| crystal | case | method | remark | result |
|---|---|---|---|---|
| oxygen vacancy in amorphous indium–gallium oxide (In:Ga atomic ratio 3:1) | number of atoms: 180, sample index: 7 | HSE06 + transition-state theory with r²SCAN prefactors | a learned potential made the glass; not checked against measurements | E<sub>a</sub> of defect diffusion in charge state +2, 100–400 °C 1.50 eV; log10 of the Arrhenius prefactor of the diffusivity in cm²/s for charge +2 between 100 and 400 °C -3.3 |
| oxygen vacancy in amorphous indium–gallium–zinc oxide (In:Ga:Zn atomic ratio 10:1:1) | number of atoms: 177, sample index: 2 | HISS + transition-state theory with r²SCAN prefactors | a learned potential made the glass; not checked against measurements; the highest saddle's energy is only estimated | E<sub>a</sub> of defect diffusion in charge state +2, 100–400 °C 1.40 eV; log10 of the Arrhenius prefactor of the diffusivity in cm²/s for charge +2 between 100 and 400 °C -2.1 |
| hydrogen interstitial (H_i) in low-density amorphous InGaZnO<sub>4</sub>, density 5.53 g/cc | number of atoms: 168, sample index: 2 | HISS + transition-state theory with r²SCAN prefactors | a learned potential made the glass; the activation energy is too high, to judge by measurements | E<sub>a</sub> of defect diffusion in charge state +1, 100–400 °C 1.36 eV; log10 of the Arrhenius prefactor of the diffusivity in cm²/s for charge +1 between 100 and 400 °C -1.1 |
| oxygen vacancy in amorphous indium–gallium–zinc oxide (In:Ga:Zn atomic ratio 3:1:2) | number of atoms: 168, sample index: 4 | HISS + transition-state theory with r²SCAN prefactors | a learned potential made the glass; not checked against measurements; corrected for the glass's own relaxation | E<sub>a</sub> of defect diffusion in charge state +2, 100–400 °C 2.02 eV; log10 of the Arrhenius prefactor of the diffusivity in cm²/s for charge +2 between 100 and 400 °C -0.3 |
| oxygen vacancy in amorphous indium–gallium–zinc oxide (In:Ga:Zn atomic ratio 2:1:3) | number of atoms: 162, sample index: 4 | HSE06 + transition-state theory with r²SCAN prefactors | a learned potential made the glass; not checked against measurements; corrected for the glass's own relaxation | E<sub>a</sub> of defect diffusion in charge state +2, 100–400 °C 1.60 eV; log10 of the Arrhenius prefactor of the diffusivity in cm²/s for charge +2 between 100 and 400 °C -0.8 |
| hydrogen interstitial (H_i) in a-In-Ga-Zn-O with In:Ga:Zn = 1:1:2 | number of atoms: 162, sample index: 5 | DD-PBE0 + transition-state theory with r²SCAN prefactors | a learned potential made the glass; the activation energy is too high, to judge by measurements | E<sub>a</sub> of defect diffusion in charge state +1, 100–400 °C 1.29 eV; log10 of the Arrhenius prefactor of the diffusivity in cm²/s for charge +1 between 100 and 400 °C -1.4 |
| oxygen vacancy in amorphous gallium–zinc oxide (Ga:Zn atomic ratio 1:1) | number of atoms: 162, sample index: 6 | r²SCAN + transition-state theory | a learned potential made the glass; not checked against measurements | E<sub>a</sub> of defect diffusion in charge state +2, 100–400 °C 1.54 eV; log10 of the Arrhenius prefactor of the diffusivity in cm²/s for charge +2 between 100 and 400 °C -2.7 |
| oxygen vacancy in amorphous indium–gallium–zinc oxide (In:Ga:Zn atomic ratio 4:1:1) | number of atoms: 174, sample index: 5 | HSE06 (relaxed in HSE06) + transition-state theory with r²SCAN prefactors | a learned potential made the glass; not checked against measurements; the highest saddle's energy is only estimated; a lower path may be missing | E<sub>a</sub> of defect diffusion in charge state +2, 100–400 °C 1.63 eV; log10 of the Arrhenius prefactor of the diffusivity in cm²/s for charge +2 between 100 and 400 °C -0.2 |
| hydrogen interstitial (H_i) in a-In-Ga-Zn-O with In:Ga:Zn = 1:4:1 | number of atoms: 174, sample index: 6 | DD-PBE0 + transition-state theory with r²SCAN prefactors | a learned potential made the glass; the activation energy is too high, to judge by measurements | E<sub>a</sub> of defect diffusion in charge state +1, 100–400 °C 1.51 eV; log10 of the Arrhenius prefactor of the diffusivity in cm²/s for charge +1 between 100 and 400 °C -0.8 |
| oxygen vacancy in amorphous indium–gallium–zinc oxide (In:Ga:Zn atomic ratio 3:1:1) | number of atoms: 168, sample index: 8 | HISS + transition-state theory with r²SCAN prefactors | a learned potential made the glass; not checked against measurements | E<sub>a</sub> of defect diffusion in charge state +2, 100–400 °C 1.79 eV; log10 of the Arrhenius prefactor of the diffusivity in cm²/s for charge +2 between 100 and 400 °C -2.3 |
| oxygen vacancy in amorphous gallium–zinc oxide (Ga:Zn atomic ratio 5:1) | number of atoms: 174, sample index: 2 | DD-PBE0 + transition-state theory with r²SCAN prefactors | a learned potential made the glass; not checked against measurements | E<sub>a</sub> of defect diffusion in charge state +2, 100–400 °C 1.78 eV; log10 of the Arrhenius prefactor of the diffusivity in cm²/s for charge +2 between 100 and 400 °C -0.4 |
| oxygen vacancy in amorphous In<sub>2</sub>O<sub>3</sub> | number of atoms: 180, sample index: 4 | HISS + transition-state theory with r²SCAN prefactors | a learned potential made the glass; not checked against measurements; the highest saddle's energy is only estimated | E<sub>a</sub> of defect diffusion in charge state +2, 100–400 °C 1.40 eV; log10 of the Arrhenius prefactor of the diffusivity in cm²/s for charge +2 between 100 and 400 °C -1.5 |